| compound | system | method | remark | result |
|---|---|---|---|---|
| reaction Al(CH3CH(CH2)CH3)2(Cp)* → Al(CH3CH(CH2)CH3)2* + (Cp)* on Al/Cu-terminated θ-CuAl2(101) | - | harmonic transition-state theory on r2SCAN+rVV10//rev-vdW-DF2 | the same calculation in rev-vdW-DF2 missed its lab check on barriers; only an estimate, as no saddle converged | log10 of the rate constant of the forward reaction in s⁻¹ at 200 °C 9.1; log10 of the rate constant of the forward reaction in s⁻¹ at 300 °C 9.8; log10 of the rate constant of the forward reaction in s⁻¹ at 400 °C 10.2; log₁₀(k_−1/s⁻¹), reverse step, per site with θ = 1 for each reacting adsorbate, T = 300 °C 6.2; base-10 logarithm of the reactive sticking coefficient at 300 °C 0.0 |
| the reaction cyclo[CH2CHCHCHCHCH]* → C6H6* + H* on Mo/Si-terminated tetragonal MoSi2(110) | - | harmonic transition-state theory on optB88-vdW//rev-vdW-DF2 | the same calculation in rev-vdW-DF2 missed its lab check on barriers | log10 of the rate constant of the forward reaction in s⁻¹ at 200 °C 8.2; log10 of the rate constant of the forward reaction in s⁻¹ at 300 °C 9.5; log10 of the rate constant of the forward reaction in s⁻¹ at 400 °C 10.3; log₁₀(k_−1/s⁻¹), reverse step, per site with θ = 1 for each reacting adsorbate, T = 300 °C 5.4 |
| reaction Ru(acac)2(CO)2* → Ru(acac)(CO)2* + acac* on Ru(10-11) | acac: acetylacetonate | harmonic transition-state theory on r2SCAN+rVV10//rev-vdW-DF2 | the same calculation in rev-vdW-DF2 missed its lab check on barriers | log10 of the rate constant of the forward reaction in s⁻¹ at 200 °C 10.1; log10 of the rate constant of the forward reaction in s⁻¹ at 300 °C 10.6; log10 of the rate constant of the forward reaction in s⁻¹ at 400 °C 10.9; log₁₀(k_−1/s⁻¹), reverse step, per site with θ = 1 for each reacting adsorbate, T = 300 °C -0.5; base-10 logarithm of the reactive sticking coefficient at 300 °C 0.0 |
| the reaction AlH(CH3)2* → AlH(CH3)* + CH3* on Al/Ni-terminated NiAl(110) precovered with 3.0 (EtCp) per nm² | 1.64 nm² cell | harmonic transition-state theory on RPBE//rev-vdW-DF2 | the saddle has no imaginary mode on a rigid slab | log10 of the rate constant of the forward reaction in s⁻¹ at 200 °C 6.2; log10 of the rate constant of the forward reaction in s⁻¹ at 300 °C 7.3; log10 of the rate constant of the forward reaction in s⁻¹ at 400 °C 8.1 |